First-principles data

tetragonal V4PdPt5 (space group P4/mmm) was studied in DFT-r2SCAN, where its C11 equals 450 GPa, its C12 equals 57.0 GPa, its C13 equals 149 GPa, its C33 equals 368 GPa, its C44 equals 126 GPa and its C66 equals 55.9 GPa.

Within r²SCAN+U, monoclinic CaNiP4O12 (space group C2/c) is found to have a C11 of 93.1 GPa, a C12 of 32.4 GPa, a C13 of 29.0 GPa, a C22 of 130 GPa, a C23 of 54.7 GPa and a C33 of 71.9 GPa.